We ran HISS on an N vacancy close to the Si$_3$N$_4$/Al$_{0.25}$Ga$_{0.75}$N interface for the two polar orientations of Al$_{0.25}$Ga$_{0.75}$N (1.2 Å into the amorphous Si3N4 from interface 1, the metal face, (0001), of Al0.25Ga0.75N against Si3N4, at a site bonded to 1 Ga + 2 Si) (remark: one site in one model; the glass itself may hold the carrier; the same calculation in HSE06 missed its lab check) and found that its E(0/-1) − E$_V$, with E$_V$ of Al$_{0.25}$Ga$_{0.75}$N is 3.63 eV.